| Crystal | Symmetry | System | Theory | Remark | Result |
|---|---|---|---|---|---|
| aqueous [GeF4(OH)(H2O)]⁻ | - | octahedral, singlet | B3LYP-D4/C-PCM with no outer waters | - | r(O–H) for the most positive H 0.973 Å; zero point energy EZP 123.8 kJ mol⁻¹; coordination number of Ge 6 |
| N on S's site beside a vacancy of S in the same plane in free-standing monolayer 2H-WS2 | - | - | r2SCAN+rVV10 | such values missed their lab check | E(0/+1) - E_VBM -0.13 eV; donor ionization energy (0/+1) 2.10 eV; (+1/0) charge transition level relative to the vacuum level -6.08 eV; acceptor ionization energy (-1/0) 0.80 eV; E_CBM - E(-1/0) 1.17 eV; (0/-1) charge transition level relative to the vacuum level -5.15 eV |
| face-centred cubic copper (111) surface beneath a thin melt-quenched tantalum layer | - | 26 atoms/nm² layer, averaged over 2 samples, 89 Å² surface cell | r2SCAN meta-GGA | a learned potential made the layer | d(Cu–Ta), mean over bonds between added atoms and substrate 2.84 Å |
| Cu | Fm-3m | Ru-C pair (Ru on Cu's site and interstitial C), 108-site supercell, 1.84 Å apart, sharing 4 host neighbours, C beside 5 Cu | PBEsol on rescaled r2SCAN geometries | not checked against measurements | binding energy Eb (positive values indicate an attractive interaction) 1.007 eV |
| monoclinic (P21/c) HfO2 with N on 3.12% of the anion sites and F on 3.12% of the anion sites | - | Hf₃₂O₆₀N₂F₂ periodic cell, no epitaxial constraint, relaxed lattice | HSE06 hybrid DFT | not checked against measurements | computed Eg (counting any defect levels) 5.42 eV |
| Pca2_1 ZrO₂ (111) slab in vacuum (5 cation layers) | - | 4 adsorbed H₂O per face in a 46 Å² cell, negative face given 1 H⁺ taken from the positive face, polar direction c | r2SCAN+rVV10 | not checked against measurements | avg. OH–cation bond length (CN 2, positive polar face) 2.28 Å; mean Bader charge of μ_2-OH on the face at the positive end of the polarization -0.71 e; avg. OH–cation bond length (CN 3, positive polar face) 2.29 Å; mean Bader charge of μ_3-OH on the face at the positive end of the polarization -0.69 e; average bond length of H₂O coordinated to 1 cation on the positively polarized surface 2.36 Å; ⟨q_Bader⟩ for H₂O coordinated by 1 cation on the positive polar face 0.01 e |
| Mo(PhEt)2 adsorbed on Mo(110) precovered with 9.1 NH per nm² | - | 1.75 nm² cell, PhEt: ethylbenzene | rev-vdW-DF2 | this method missed its lab check on clean surfaces; the program warned about an electronic state | binding energy to the surface (negative if bound) -0.86 eV |
| low-density amorphous InGaZnO₄ (4.75 g/cm³) | - | In atom (bonded to 5 O; to 4 O without the defect; 2.65 Å from the defect) at interstitial H (charge -1; as a hydroxyl; nearest metals Zn at 2.4 Å, In at 2.7 Å, In at 2.8 Å, Zn at 2.9 Å and In at 2.9 Å) | r2SCAN meta-GGA | such values missed their lab check, which had only other elements; a learned potential made the glass; metals trap two of the electrons, and in HSE06 such forms are almost never as stable as charge +1; includes a lasting rearrangement of the glass | ¹¹⁵In nuclear quadrupole coupling constant (C_Q) 73 MHz; EFG asymmetry parameter η 0.28 |
| Pca2_1 Hf₀.₅Zr₀.₅O₂ (001) slab in vacuum (6 cation layers) | - | polar axis ∥ c, alternating Hf/Zr planes, 1 HCl added per face per 26 Å², +/− faces from as-cut P | HSE06 on r2SCAN+rVV10 geometries | not checked against measurements; the film left that phase as it relaxed, and what it became depends on the search; rough, as the bare film leaves this phase | ΔE per adsorbed HCl with respect to the clean film (negative when adsorption is favored) -1.363 eV |
| the sublimation 1/2 Ti2(OiPr)6Cl2(s) → TiC9ClH21O3(g) | - | molecular crystal, space group P43212, 4 formula units per primitive cell | r2SCAN-D4//rev-vdW-DF2 | the same calculation in rev-vdW-DF2 missed its lab check on differences between like compounds | E_sub (no ZPE or thermal corrections) 107.8 kJ mol⁻¹; molar enthalpy of sublimation at T = 298 K 103.3 kJ mol⁻¹ |
| Mg-Hf codoped zincblende AlN with 12.5% and 12.5% of the cations replaced, respectively | - | relaxed lattice parameters and positions (zero stress), one Al₃₆Mg₆Hf₆N₄₈ SQS, no configurational averaging | r2SCAN+rVV10 | - | mean net Bader charge of Al 2.49 e; mean net Bader charge of Hf 2.29 e; mean net Bader charge of Mg 1.69 e; mean net Bader charge of N -2.36 e |
| am-Ga₂O₃ | - | O atom (neighbours Ga at 1.81 Å (which has 5 O), Ga at 1.90 Å (6 O), Ga at 2.23 Å (5 O)), sample 3, generated by quenching, no defect introduced, smeared by 1 eV, energy axis anchored to the peak position measured for ZnO | LAK with a full core hole on r2SCAN geometries | not checked against measurements; a learned potential made the glass | O K-edge absorption cross section at the 1st of 3 peaks 0.99 Mb; O K-edge absorption cross section at the 2nd of 3 peaks 0.77 Mb; O K-edge XAS peak height (absolute cross section, 3rd of 3 peaks) 0.93 Mb |
| amorphous mixed oxide of indium, gallium and zinc in the atomic proportions 4:2:3 | - | O atom (bonded to 1 In, 1 Ga and 1 Zn; 3.32 Å from the defect) at an O vacancy holding one H (charge +1; as H on metal; the missing O was bonded to 1 In, 1 Ga and 1 Zn; nearest metals Ga at 1.8 Å, In at 2.1 Å, Zn at 2.4 Å, In at 3.2 Å and Zn at 3.3 Å) | r2SCAN meta-GGA | such values missed their lab check; a learned potential made the glass | ¹⁷O quadrupole coupling constant (C_Q) 2.38 MHz; EFG asymmetry parameter η 0.18 |
| non-crystalline In-Zn oxide of metal composition In:Zn = 1:2 | - | In atom (neighbours O at 2.07, 2.14, 2.16, 2.17 and 2.22 Å; nearest metal Zn at 2.86 Å; 2.66 Å from the defect) at interstitial H (charge +1; as a hydroxyl; nearest metals Zn at 2.4 Å, Zn at 2.6 Å, Zn at 2.6 Å, In at 2.7 Å and In at 2.8 Å) | r2SCAN meta-GGA | not checked against measurements; a learned potential made the glass; without the cell's charged background, about 0.2 eV higher per unit of positive charge; with the core hole its sign may differ | initial-state chemical shift of the In 1s binding energy from its mean in the defect-free film 0.47 eV; initial-state In 1s core-level binding energy shift relative to the same atom in the defect-free structure 0.24 eV |
| quartz (silicon dioxide) | P3₂21 | zinc substituting for silicon, ground-state configuration in each charge state | DD-r2SCAN | not checked against measurements | trace of the relaxation volume tensor for q = -2, EF at the VBM 12.2 Å³; relaxation volume for q = -2, EF at the CBM -29.2 Å³; gradient of formation energy against tensile biaxial strain, (001) plane, charge -2, p-type limit (EF at VBM) -69 meV/%; rate of change of the formation energy with uniaxial-stress tensile strain along [100], q = -2, Fermi energy at the valence band edge, lowest value over orientations -43 meV/%; formation energy change per unit tensile strain under [100] uniaxial stress, highest value over orientations, q = -2, EF at the valence band maximum -3 meV/% |
| the gas-phase reaction WO(NMe2)4 → WO(NMe2)3 + NMe2 | - | - | ωB97M-V//PBE0-D3(BJ) | not checked against measurements; unsure, as CCSD(T) disagrees | reaction enthalpy for bond cleavage at 298 K 197.2 kJ mol⁻¹; reaction Gibbs energy, ΔrG, at T = 298 K and p = 1 bar 136 kJ mol⁻¹; reaction Gibbs energy, ΔrG, at T = 500 K and p = 1 bar 94 kJ mol⁻¹; reaction Gibbs energy, ΔrG, at T = 700 K and p = 1 bar 54 kJ mol⁻¹ |
| dimerized Si₀.₅Ge₀.₅(100)-(2×1) with all dimer atoms singly capped by chlorine | - | etch step (*Ge)(*Si)(*SiCl)GeCl + HCl(g) → (*Ge)(*SiCl)GeCl2 + *SiH (HCl breaking the Ge-Si back bond), at the Ge that starts bonded to Cl at 2.16, Si at 2.41, Si at 2.47 and Ge at 2.44 Å, whose 2.41 Å bond breaks, 1.22 nm² cell | HSE06-D3(BJ)//r2SCAN+rVV10 | its k-points omit Γ, so the gap may be too wide; one random arrangement of the alloy | computed E_gap (thin slab, incl. surface states, before reaction) 1.89 eV; position of the slab's highest filled level prior to reaction, with the vacuum level set to zero -6.56 eV; LUMO level of the slab before the etch step (E_vac = 0) -4.67 eV |
| AlH₂F on the Al-terminated (100) surface of RuAl | - | - | rev-vdW-DF2 | this method missed its lab check | binding energy to the surface (negative if bound) -2.37 eV; formation energy referenced to solid Al and gas-phase HF and H₂ -2.81 eV |
| gaseous AlMe2(acac) | - | name: (acetylacetonato)dimethylaluminium | binary-encounter-Bethe (BEB) theory on Hartree-Fock orbitals with an ωB97M-V threshold | not checked against measurements | Maxwell-averaged electron ionisation rate coefficient ⟨σv⟩ at Te = 2 eV 4.9e-16 m³/s; Maxwell-averaged electron ionisation rate coefficient ⟨σv⟩ at Te = 3 eV 3.9e-15 m³/s; Maxwell-averaged electron ionisation rate coefficient ⟨σv⟩ at Te = 5 eV 2.6e-14 m³/s; Maxwell-averaged electron ionisation rate coefficient ⟨σv⟩ at Te = 10 eV 1.4e-13 m³/s |
| dissociative electron attachment to gas-phase Co(CO)(NO)(PH₃) forming NO⁻ and Co(CO)(PH₃) | - | - | PBE0-D3(BJ)//ωB97X-D3(BJ) | not checked against measurements; the double hybrid and the other functionals disagree | thermodynamic energy threshold E_thr at 0 K 1.74 eV |
| MgNiGe | Pnma | - | r2SCAN meta-GGA | not checked against measurements | area fraction of open FS sheets 97 %; relative Fermi surface area of closed hole-like pockets 3 %; contribution of closed electron sheets to the total Fermi surface area 1 % |
| dication [Ir(OH)(H₂O)₅]²⁺ in water | - | six-coordinate octahedral, total spin 0 | B3LYP-D4/C-PCM with no outer waters | - | r(O–H) for the most positive H 0.975 Å; zero point energy EZP 375.2 kJ mol⁻¹; coordination number of Ir 6 |
| amorphous mixed oxide of indium, gallium and zinc in the atomic proportions 1:2:1 | - | Ga atom (bonded to 4 O; 2.71 Å from the defect) at interstitial H (charge -1; as H on metal; nearest metals In at 1.8 Å, Ga at 2.2 Å, Ga at 2.7 Å, Zn at 3.1 Å and In at 3.1 Å) | HSE06 on r2SCAN geometries | such values missed their lab check; a learned potential made the glass; usually not the lowest form at this charge | quadrupole interaction constant C_Q of the ⁷¹Ga nucleus -23.7 MHz |
| Sb adatom defect on a suspended 1T-HfS₂ monolayer | - | - | rev-vdW-DF2 | not checked against measurements | neutral defect formation energy relative to bulk Sb 2.09 eV |